Simulation summary

MACE-MPA-0 (machine-learned potential) predicts that Sn4Ti7 (space group R-3m) has a wavenumber of the lowest-lying optical phonon at the Brillouin zone centre (negative if imaginary) of 36.11 cm^-1.

r2SCAN predicts that Ga3Ge2 (space group R-3m) (on the lattice of Ga3Sn2) has a theoretical bandgap of 0.00 eV.

r2SCAN gives Hf2MnOs3 (space group R-3m) (on the lattice of Hf2MnFe3) a mean NN distance of 2.620 Å and an average distance from the Os site to its 6 nearest neighbors of 2.484 Å.

PBEsol gives Ag2BaS2SeSiTe (space group P1) an average volume per atom of 24.8 A^3/atom.

r2SCAN predicts that MnPd4Pt (space group C2/m) (+2% biaxial strain in the (001) plane) has a magnetization M of 0.00 μB per atom.

LDA gives AlRhSr2 (space group R3m) an average volume per atom of 30.2 A^3/atom.

MACE-MPA-0 (machine-learned potential) gives Al7CoCu4 (space group Cmm2) a wavenumber of the lowest-lying optical phonon at the Brillouin zone centre (negative if imaginary) of -68.67 cm^-1.

PET-OMAD-S (machine-learned potential) predicts that B5N2PSb2 (space group Imm2) has a wavenumber of the lowest-lying optical phonon at the Brillouin zone centre (negative if imaginary) of -130.9 cm^-1.

r2SCAN gives AgNi8In3 (space group R3m) (+0.5% biaxial strain in the (10-10) plane) an average DOS within approximately ±0.4 eV of the Fermi level of 1.045 states/eV per atom, an E_strain of 0.355 meV atom⁻¹ and an average in-plane stress (tensile positive) of 0.939 GPa.

r2SCAN predicts that stannite CdCu2GeSe4 has an average volume per atom of 23.1 A^3/atom.

HSE06 gives As3PRh4V4 (space group Pm) (remark: doubtful) a ΔE_f of -0.89 eV atom⁻¹.

r2SCAN gives Hg2S2Se3Zn3 (space group Imm2) a direction-averaged hole mass m_h (harmonic mean) of 0.206 m_0.